When Ti$_{4}$GaC$_{3}$ in R$\bar{3}$m is calculated with DFT (PBEsol), the resistivity ρ at 300 K is 17.2 μΩ cm.
We ran r2SCAN meta-GGA on Pd$_{5}$ZnSe in P4/mmm and found that its resistivity ρ at 300 K is 28.8 μΩ cm.
We ran r2SCAN meta-GGA on lanthanum diiodide in I4/mmm and found that its resistivity ρ at 300 K is 65.9 μΩ cm. When it is measured, the resistivity is 64 μΩ cm (polycrystal, 298 K, AC potential drop).
When CaMgH in P4/nmm is calculated with DFT (PBEsol), the resistivity ρ at 300 K is 19.3 μΩ cm.
When CaPtCd in P$\bar{6}$2m is calculated with r2SCAN meta-GGA, the resistivity ρ at 300 K is 10.9 μΩ cm.
When LiIrBeAl in F$\bar{4}$3m is calculated with r2SCAN meta-GGA, the resistivity ρ at 300 K is 9.5 μΩ cm.
When Ba$_{2}$Pt in R$\bar{3}$m is calculated with DFT (PBEsol), the resistivity ρ at 300 K is 22.7 μΩ cm.
When ScZrP$_{2}$ in R$\bar{3}$m is calculated with r2SCAN meta-GGA, the resistivity ρ at 300 K is 19.2 μΩ cm.
We ran r2SCAN meta-GGA on PdTl in P6/mmm and found that its resistivity ρ at 300 K is 18.1 μΩ cm.
When Pt2CuIn in I4/mmm is calculated with r2SCAN meta-GGA, the resistivity ρ at 300 K is 3.7 μΩ cm.
We ran r2SCAN meta-GGA on WNiP$_{2}$ in P6$_{3}$/mmc and found that its resistivity ρ at 300 K is 22.5 μΩ cm.
We ran DFT (PBEsol) on barium monosilicide in Cmcm and found that its resistivity ρ at 300 K is 61.4 μΩ cm.